Calculated properties

| compound | system | functional | remark | isotropic component of the ⁹¹Zr hyperfine tensor [MHz] |
|---|---|---|---|---|
| monoclinic zirconium(IV) oxide | Mg–vacancy complex (Mg_Zr–v_O), charge -1, spin 1/2, on the O site with 3 Zr at a mean 2.09 Å, about C1 symmetry, nucleus: Zr with 7 O at 2.06 to 2.27 Å, 3.4 Å from the atom with the most spin | r2SCAN on HSE06 geometries | hardly checked against measurements for such a metal; much of the isotropic part may be the PAW potential's error; the isotropic part is numerically unsure by about 3 MHz; the orbital term is left out, and may be large; the isotropic part lacks core polarization; in a test radical the isotropic part was over 25% off the all-electron value | -8.46 |